Calculated properties

orthorhombic ruthenium nickel silicide (RuNi<sub>3</sub>Si<sub>8</sub>) in Fmmm, #69, neutral silicon-site vacancy (site 1 of 2), 24-atom supercell, referenced to the pure elements / MS-PBEl (remark: doubtful: it includes the strain energy of another functional's geometry) / formation energy: 1.84 eV
P in P-3m1, sheet, 2 layers / HSE06+D3(BJ) / electron affinity: 4.19 eV
tetragonal intermetallic Pt<sub>5</sub>Pd<sub>2</sub>Zn in I4/mmm, #139, aluminum replacing platinum (next to 8 Pt and 4 Zn), 1/25 substitution / DFT (PBEsol) / substitution energy: -2.18 eV
Ba4PBiO in I4mm, (100) surface, 5.1 Å film / HSE06 hybrid DFT / ionization energy: 2.13 eV
tetragonal intermetallic MnAu<sub>2</sub>Ag(1 0 0) slab in I-4m2, #119, thickness t = 4.0 Å / HSEsol / calculated band gap: 0.00 eV
kyanite (Al<sub>2</sub>SiO<sub>5</sub>) / PBE0 / calculated widest gap near the Fermi level: 8.494 eV / calculated gap between filled and empty levels: 8.494 eV; vs expt.: band gap = 9.4 eV (kyanite, 300 K, normal-incidence specular reflectance)
cubic intermetallic MgTiNi<sub>4</sub> in F-43m, #216, neutral magnesium-site vacancy, 24-atom supercell, referenced to the pure elements / MACE-MPA-0 (machine-learned potential) / formation energy: 2.19 eV
tetragonal intermetallic Mg<sub>3</sub>Ir<sub>2</sub>Ag(1 1 0) slab in P4/mmm, #123, thickness t = 6.7 Å / r2SCAN meta-GGA / mean distance to the nearest neighbour: 2.658 Å / distance between the film's outermost nuclei: 4.711 Å / shortest distance between two atoms: 2.556 Å
Rb5RhSeO2 in P4/mmm, neutral Rb vacancy (13-fold site), 36-atom cell / r2SCAN meta-GGA / largest shift of a host atom: 0.713 Å
rhombohedral intermetallic CuRh<sub>5</sub>Al<sub>9</sub> in R3, #146 / PET-OMat-S (machine-learned potential) / transverse speed of sound in a polycrystal: 3.076 km/s / elastic Debye temperature: 410.7 K
cubic magnesium methanide in Fm-3m, #225, selenium replacing carbon, 1/16 substitution / BLYP (remark: doubtful: the moment doesn't fit the electron count, so bands are partly filled on this k-mesh) / net spin moment of the cell: 0.812 μB / largest spin moment on one atom: 0.004 μB
Ti2IrSi2 in C2/m, (010) surface, 5.8 Å film / r2SCAN meta-GGA / calculated band gap: 0.00 eV
In4N3As in P3m1, neutral In vacancy (site 2 of 4), 32-atom cell, from the pure elements / r2SCAN meta-GGA (remark: doubtful) / formation energy: 3.63 eV
tetragonal gallium orthoniobate(1 1 0) slab in I4<sub>1</sub>md, #109, thickness t = 7.0 Å / HSEsol / calculated smallest direct gap: 4.549 eV
LaAuIn in Pnma, (110) surface, 8.1 Å film / BEEF-vdW (remark: doubtful: it includes the strain energy of another functional's geometry) / surface energy: 0.93 J/m²
monoclinic ordered Ga<sub>0.125</sub>Al<sub>0.875</sub>P<sub>0.875</sub>As<sub>0.125</sub> in Cm, #8, neutral interstitial hydrogen, calculated in a cell of 32 atoms / r2SCAN meta-GGA / largest shift of a host atom: 0.809 Å
monoclinic ordered AgGaS<sub>0.5</sub>Se<sub>1.5</sub>(1 0 0) slab in C2, #5, thickness t = 10.9 Å / HISS / calculated smallest direct gap: 2.748 eV
tetragonal intermetallic Ca<sub>2</sub>LaCu in P4mm, #99, neutral copper-on-lanthanum antisite, 32-atom supercell, referenced to the pure elements / optPBE-vdW (remark: doubtful: it includes the strain energy of another functional's geometry) / formation energy: 0.61 eV
rhombohedral intermetallic Fe<sub>2</sub>Co<sub>3</sub>Ni<sub>2</sub> in R3m, #160 / r2SCAN meta-GGA / density of states within about 0.4 eV of the Fermi level: 0.857 states/eV per atom / spin polarisation near the Fermi level: -69.05 % / largest spin moment on one atom: 2.891 μB
triclinic ordered In<sub>0.625</sub>Ga<sub>0.375</sub>Sb in P1, #1, silicon replacing gallium (site 3 of 3), 1/6 substitution / HSE06 hybrid DFT (remark: doubtful: it includes the strain energy of another functional's geometry) / substitution energy: 1.52 eV
trigonal zinc monosulfide in P3m1, #156, iridium replacing zinc (site 1 of 8), dopant: Ir, 3.12% / r2SCAN meta-GGA (remark: doubtful: the moment doesn't fit the electron count, so bands are partly filled on this k-mesh) / calculated widest gap near the Fermi level: 0.547 eV / calculated gap between filled and empty levels: 0.000 eV; vs expt.: undoped ZnS (phase not stated): band gap = 3.67 eV
trigonal ordered Hf<sub>0.25</sub>Zr<sub>0.75</sub>Sb<sub>0.5</sub>P<sub>0.5</sub>(11-20) slab in P3m1, #156, thickness t = 9.5 Å / r2SCAN meta-GGA / density of states within about 0.2 eV of the Fermi level: 0.420 states/eV per atom
M'-YTaO4 in P2/c, Ca substituting for Ta, 1 in 4 / r2SCAN meta-GGA / net spin moment of the cell: 3 μB
rhombohedral sodium silver thallium fluoride (NaAgTl<sub>2</sub>F<sub>6</sub>) in R3, #146, oxygen replacing fluorine (2-fold site), 1/18 substitution / OFR2 / calculated gap between filled and empty levels: 0.796 eV
Ti5Sb3 in I4/mcm / TM (remark: doubtful: it includes the strain energy of another functional's geometry) / formation energy: -0.59 eV per atom
tetragonal intermetallic IrCo<sub>2</sub>Ni<sub>2</sub>Al<sub>5</sub> in P4mm, #99 / MS-B86bl / density of states within about 0.2 eV of the Fermi level: 0.313 states/eV per atom / spin polarisation near the Fermi level: 28.19 % / largest spin moment on one atom: 0.740 μB
monoclinic K<sub>3</sub>BAs<sub>2</sub>(1 1 0) slab in C2/c, #15, thickness t = 19.0 Å / HSE06 hybrid DFT / mean distance to the nearest neighbour: 2.520 Å / distance between the film's outermost nuclei: 17.42 Å / shortest distance between two atoms: 1.861 Å
tetragonal magnesium indium aluminum telluride (MgInAlTe<sub>4</sub>) in I-4, #82, titanium replacing indium, 1/5 substitution / SevenNet-l3i5 (machine-learned potential) / substitution energy: -0.34 eV
TiNb2Zn6 in P6/mmm, (10-10) surface, 6.3 Å film / DFT (PBEsol) / surface energy: 1.88 J/m²
tetragonal strontium rhodium indium arsenide (Sr<sub>2</sub>Rh<sub>4</sub>InAs<sub>3</sub>) in P-4m2, #115, neutral rhodium-site vacancy (site 1 of 3), 30-atom supercell, referenced to the pure elements / PET-OMat-S (machine-learned potential) / formation energy: 1.14 eV
AlB2-type zirconium boride(10-11) slab in P6/mmm, #191, thickness t = 8.6 Å / HSE06 hybrid DFT / density of states within about 0.2 eV of the Fermi level: 0.164 states/eV per atom
monoclinic tantalum niobium titanium carbide (Ta<sub>4</sub>Nb<sub>2</sub>TiC<sub>7</sub>) in Cm, #8, neutral niobium-site vacancy (site 1 of 2), 42-atom supercell, referenced to the pure elements / DFT (PBEsol) (remark: doubtful) / formation energy: 4.40 eV